{"compound": "Cs4Au3Ag", "space_group": "Pmm2", "method": "DFT (PBEsol)", "Hill shear modulus [GPa]": 6.37, "Young's modulus (Voigt–Reuss–Hill average) [GPa]": 16.55, "Poisson's ratio νH in the Hill approximation": 0.299, "longitudinal wave speed cL in a polycrystal [km/s]": 1.833, "transverse wave speed cT in a polycrystalline solid [km/s]": 0.982, "elastic Debye temperature θD [K]": 96.57}
{"compound": "orthorhombic K₂CuBi", "space_group": "Cmcm", "method": "PET-MAD-S 1.6 (machine-learned potential)", "Hill shear modulus [GPa]": 9.20, "Young's modulus (Voigt–Reuss–Hill average) [GPa]": 23.52, "Poisson's ratio νH in the Hill approximation": 0.278, "longitudinal wave speed cL in a polycrystal [km/s]": 2.658, "transverse wave speed cT in a polycrystalline solid [km/s]": 1.473, "elastic Debye temperature θD [K]": 150.3}
{"compound": "orthorhombic Mg₃GeO", "space_group": "Imma", "method": "MACE-MPA-0 (machine-learned potential)", "remark": "doubtful", "Hill shear modulus [GPa]": 46.52, "Young's modulus (Voigt–Reuss–Hill average) [GPa]": 116.8, "highest Gamma-point phonon wavenumber of the calculated cell [1/cm]": 403.5, "Poisson's ratio νH in the Hill approximation": 0.255, "longitudinal wave speed cL in a polycrystal [km/s]": 6.408, "transverse wave speed cT in a polycrystalline solid [km/s]": 3.674}
{"compound": "MgW2Si2", "space_group": "P4/mbm", "method": "PET-OMat-S (machine-learned potential)", "Hill shear modulus [GPa]": 97.42, "Young's modulus (Voigt–Reuss–Hill average) [GPa]": 246.1, "C11 [GPa]": 262.3, "C12 [GPa]": 89.15, "C13 [GPa]": 135.9, "C33 [GPa]": 342.6}
{"compound": "LuAlNb2O8", "space_group": "Cm", "method": "DFT (PBEsol)", "Hill shear modulus [GPa]": 48.46, "Young's modulus (Voigt–Reuss–Hill average) [GPa]": 132.0, "highest Gamma-point phonon wavenumber of the calculated cell [1/cm]": 898.8, "AlNbO₄–LuNbO₄ mixing energy (C2/m endmembers as reference) [meV atom⁻¹]": 62.96, "Poisson's ratio νH in the Hill approximation": 0.362, "longitudinal wave speed cL in a polycrystal [km/s]": 6.450}
{"compound": "monoclinic Ba₂Mn₂Ni₂Sb₃As", "space_group": "C2", "method": "SevenNet-l3i5 (machine-learned potential)", "Hill shear modulus [GPa]": 15.79, "Young's modulus (Voigt–Reuss–Hill average) [GPa]": 42.83, "highest Gamma-point phonon wavenumber of the calculated cell [1/cm]": 209.8, "Poisson's ratio νH in the Hill approximation": 0.356, "longitudinal wave speed cL in a polycrystal [km/s]": 3.283, "transverse wave speed cT in a polycrystalline solid [km/s]": 1.551}
{"compound": "trigonal Ge₅SnS₅Te", "space_group": "P3m1", "method": "MACE-MPA-0 (machine-learned potential)", "remark": "doubtful: it relaxed to a cell whose proportions differ from the given one's by over 8%", "Hill shear modulus [GPa]": 8.69, "Young's modulus (Voigt–Reuss–Hill average) [GPa]": 22.47, "C11 [GPa]": 45.14, "C12 [GPa]": 26.36, "C13 [GPa]": 18.56, "C33 [GPa]": 13.11}
{"compound": "monoclinic MgCu₂GeTe₃Se", "space_group": "Cm", "method": "PET-OMAD-S (machine-learned potential)", "Hill shear modulus [GPa]": 18.48, "Young's modulus (Voigt–Reuss–Hill average) [GPa]": 49.53, "highest Gamma-point phonon wavenumber of the calculated cell [1/cm]": 270.0, "MgCu₂GeSe₄–MgCu₂GeTe₄ mixing energy (I-42m endmembers as reference) [meV atom⁻¹]": 5.234, "Poisson's ratio νH in the Hill approximation": 0.340, "longitudinal wave speed cL in a polycrystal [km/s]": 3.765}
{"compound": "rhombohedral BaTl₂As₂", "space_group": "R-3m", "method": "PET-OMat-S (machine-learned potential)", "Hill shear modulus [GPa]": 18.67, "Young's modulus (Voigt–Reuss–Hill average) [GPa]": 46.55, "C11 [GPa]": 59.94, "C12 [GPa]": 12.64, "C13 [GPa]": 18.30, "C33 [GPa]": 57.54}
{"compound": "tetragonal InAl₄N₂As₃", "space_group": "I-4m2", "method": "PET-OMAD-S (machine-learned potential)", "Hill shear modulus [GPa]": 40.03, "Young's modulus (Voigt–Reuss–Hill average) [GPa]": 105.4, "C11 [GPa]": 157.5, "C12 [GPa]": 59.17, "C13 [GPa]": 78.84, "C33 [GPa]": 114.1}
{"compound": "monoclinic Sn₂Ge₃Si₃", "space_group": "Cm", "method": "PET-OMat-S (machine-learned potential)", "Hill shear modulus [GPa]": 38.77, "Young's modulus (Voigt–Reuss–Hill average) [GPa]": 95.14, "highest Gamma-point phonon wavenumber of the calculated cell [1/cm]": 376.4, "Ge₅Si₃–Sn₅Si₃ mixing energy (Cm endmembers as reference) [meV atom⁻¹]": 12.42, "Poisson's ratio νH in the Hill approximation": 0.227, "empirically predicted hardness HV [GPa]": 5.854}
{"compound": "tetragonal MgTi₂Zn", "space_group": "P4mm", "method": "MACE-MPA-0 (machine-learned potential)", "remark": "doubtful: it relaxed to a cell whose proportions differ from the given one's by over 8%", "Hill shear modulus [GPa]": 36.72, "Young's modulus (Voigt–Reuss–Hill average) [GPa]": 95.57, "C11 [GPa]": 153.7, "C12 [GPa]": 25.53, "C13 [GPa]": 69.54, "C33 [GPa]": 89.68}
{"compound": "Ba2CoZnO2Se2", "space_group": "P3m1", "method": "DFT (PBEsol)", "remark": "not the ground state", "Hill shear modulus [GPa]": 26.21, "Young's modulus (Voigt–Reuss–Hill average) [GPa]": 68.44, "C11 [GPa]": 97.58, "C12 [GPa]": 51.62, "C13 [GPa]": 37.80, "C33 [GPa]": 83.45}
{"compound": "tetragonal Ba₂TiS₂Te₂", "space_group": "I4/mmm", "method": "PET-OMat-S (machine-learned potential)", "Hill shear modulus [GPa]": 18.44, "Young's modulus (Voigt–Reuss–Hill average) [GPa]": 48.14, "C11 [GPa]": 82.38, "C12 [GPa]": 43.06, "C13 [GPa]": 17.11, "C33 [GPa]": 62.55}
{"compound": "monoclinic Cu₄TaNb₃O₁₂", "space_group": "C2", "method": "DFT (PBEsol)", "Hill shear modulus [GPa]": 24.28, "Young's modulus (Voigt–Reuss–Hill average) [GPa]": 61.58, "highest Gamma-point phonon wavenumber of the calculated cell [1/cm]": 881.8, "CuNbO₃–CuTaO₃ mixing energy (C2/m endmembers as reference) [meV atom⁻¹]": -1.436, "Poisson's ratio νH in the Hill approximation": 0.268, "longitudinal wave speed cL in a polycrystal [km/s]": 3.751}
{"compound": "orthorhombic YZrB₄", "space_group": "Immm", "method": "SevenNet-0 (machine-learned potential)", "Hill shear modulus [GPa]": 115.1, "Young's modulus (Voigt–Reuss–Hill average) [GPa]": 288.2, "Poisson's ratio νH in the Hill approximation": 0.252, "longitudinal wave speed cL in a polycrystal [km/s]": 7.890, "transverse wave speed cT in a polycrystalline solid [km/s]": 4.542, "elastic Debye temperature θD [K]": 673.5}
{"compound": "tetragonal YLuHgO₂", "space_group": "I4mm", "method": "MACE-MPA-0 (machine-learned potential)", "remark": "doubtful: it relaxed to a cell whose proportions differ from the given one's by over 8%", "Hill shear modulus [GPa]": 28.79, "Young's modulus (Voigt–Reuss–Hill average) [GPa]": 74.89, "C11 [GPa]": 121.0, "C12 [GPa]": 47.43, "C13 [GPa]": 34.98, "C33 [GPa]": 94.04}
{"compound": "orthorhombic LaGeNO₂", "space_group": "Imma", "method": "DFT (PBEsol)", "Hill shear modulus [GPa]": 97.31, "Young's modulus (Voigt–Reuss–Hill average) [GPa]": 248.9, "Poisson's ratio νH in the Hill approximation": 0.279, "longitudinal wave speed cL in a polycrystal [km/s]": 6.529, "transverse wave speed cT in a polycrystalline solid [km/s]": 3.615}
{"compound": "monoclinic Lu₄PAsBiSb", "space_group": "P2/m", "method": "MACE-MPA-0 (machine-learned potential)", "Hill shear modulus [GPa]": 39.86, "Young's modulus (Voigt–Reuss–Hill average) [GPa]": 100.3, "Poisson's ratio νH in the Hill approximation": 0.258, "longitudinal wave speed cL in a polycrystal [km/s]": 3.616, "transverse wave speed cT in a polycrystalline solid [km/s]": 2.066, "elastic Debye temperature θD [K]": 233.0}
{"compound": "rhombohedral Ga₇P₅Sb₂", "space_group": "R3m", "method": "DFT (PBEsol)", "Hill shear modulus [GPa]": 39.98, "Young's modulus (Voigt–Reuss–Hill average) [GPa]": 100.8, "C11 [GPa]": 126.7, "C12 [GPa]": 46.83, "C13 [GPa]": 35.01, "C33 [GPa]": 146.8}
{"compound": "monoclinic Ag₂ZnTiS₃Te", "space_group": "Cm", "method": "MACE-MPA-0+D3(BJ) (machine-learned potential)", "Hill shear modulus [GPa]": 11.84, "Young's modulus (Voigt–Reuss–Hill average) [GPa]": 32.95, "Poisson's ratio νH in the Hill approximation": 0.391, "longitudinal wave speed cL in a polycrystal [km/s]": 3.665, "transverse wave speed cT in a polycrystalline solid [km/s]": 1.548, "elastic Debye temperature θD [K]": 182.7}
{"compound": "trigonal Ta₂Ti₂CN", "space_group": "P3m1", "method": "PET-OMAD-S (machine-learned potential)", "remark": "doubtful: the cell is unstable against strain in DFT", "Hill shear modulus [GPa]": 88.77, "Young's modulus (Voigt–Reuss–Hill average) [GPa]": 230.2, "C11 [GPa]": 365.9, "C12 [GPa]": 94.87, "C13 [GPa]": 109.8, "C33 [GPa]": 337.8}
{"compound": "orthorhombic TiNbPd₄", "space_group": "Pmmm", "method": "PET-OMAD-S (machine-learned potential)", "Hill shear modulus [GPa]": 65.97, "Young's modulus (Voigt–Reuss–Hill average) [GPa]": 177.3, "Poisson's ratio νH in the Hill approximation": 0.344, "longitudinal wave speed cL in a polycrystal [km/s]": 5.158, "transverse wave speed cT in a polycrystalline solid [km/s]": 2.514, "elastic Debye temperature θD [K]": 340.8}
{"compound": "tetragonal Zn₄P₂IBr", "space_group": "I-4", "method": "PET-OMAD-S (machine-learned potential)", "Hill shear modulus [GPa]": 17.82, "Young's modulus (Voigt–Reuss–Hill average) [GPa]": 47.05, "C11 [GPa]": 56.66, "C12 [GPa]": 34.55, "C13 [GPa]": 36.22, "C33 [GPa]": 67.98}
{"compound": "Cs2RbKF4", "space_group": "P2/m", "method": "PET-MAD-S 1.6+D3(BJ) (machine-learned potential)", "Hill shear modulus [GPa]": 13.30, "Young's modulus (Voigt–Reuss–Hill average) [GPa]": 34.81, "Poisson's ratio νH in the Hill approximation": 0.308, "longitudinal wave speed cL in a polycrystal [km/s]": 3.397, "transverse wave speed cT in a polycrystalline solid [km/s]": 1.789, "elastic Debye temperature θD [K]": 208.5}
{"compound": "tetragonal Rh₂AlB₂", "space_group": "I4/mmm", "method": "MACE-MPA-0 (machine-learned potential)", "Hill shear modulus [GPa]": 69.55, "Young's modulus (Voigt–Reuss–Hill average) [GPa]": 189.4, "C11 [GPa]": 321.0, "C12 [GPa]": 126.1, "C13 [GPa]": 208.0, "C33 [GPa]": 374.7}
{"compound": "cubic La₂AgCu", "space_group": "Fm-3m", "method": "MACE-MPA-0 (machine-learned potential)", "Hill shear modulus [GPa]": 15.49, "Young's modulus (Voigt–Reuss–Hill average) [GPa]": 42.05, "C11 [GPa]": 64.11, "C12 [GPa]": 41.54, "C44 [GPa]": 19.15, "Poisson's ratio νH in the Hill approximation": 0.357}
{"compound": "double half-Heusler Ti₂Ni₂InSb", "method": "PET-OMat-S (machine-learned potential)", "Hill shear modulus [GPa]": 62.75, "Young's modulus (Voigt–Reuss–Hill average) [GPa]": 160.2, "C11 [GPa]": 209.0, "C12 [GPa]": 74.31, "C13 [GPa]": 74.68, "C33 [GPa]": 207.9}
{"compound": "GaAl3P3N", "space_group": "Amm2", "method": "MACE-MPA-0 (machine-learned potential)", "Hill shear modulus [GPa]": 40.32, "Young's modulus (Voigt–Reuss–Hill average) [GPa]": 105.5, "Poisson's ratio νH in the Hill approximation": 0.308, "empirically predicted hardness HV [GPa]": 6.089, "longitudinal wave speed cL in a polycrystal [km/s]": 7.012, "transverse wave speed cT in a polycrystalline solid [km/s]": 3.696}
{"compound": "orthorhombic VCo₅", "space_group": "Cmmm", "method": "MACE-MPA-0 (machine-learned potential)", "Hill shear modulus [GPa]": 110.8, "Young's modulus (Voigt–Reuss–Hill average) [GPa]": 283.7, "Poisson's ratio νH in the Hill approximation": 0.280, "longitudinal wave speed cL in a polycrystal [km/s]": 6.451, "transverse wave speed cT in a polycrystalline solid [km/s]": 3.566, "elastic Debye temperature θD [K]": 532.3}
{"compound": "rock-salt SrSe", "space_group": "Fm-3m", "method": "PET-OMAD-S (machine-learned potential)", "Hill shear modulus [GPa]": 26.73, "Young's modulus (Voigt–Reuss–Hill average) [GPa]": 65.73, "C11 [GPa]": 98.91, "C12 [GPa]": 11.27, "C44 [GPa]": 18.98, "Poisson's ratio νH in the Hill approximation": 0.229}
{"compound": "rhombohedral ZnHg₄S₂Te₃", "space_group": "R3m", "method": "PET-OMat-S (machine-learned potential)", "Hill shear modulus [GPa]": 15.57, "Young's modulus (Voigt–Reuss–Hill average) [GPa]": 41.31, "C11 [GPa]": 62.80, "C12 [GPa]": 26.99, "C13 [GPa]": 25.75, "C33 [GPa]": 76.49}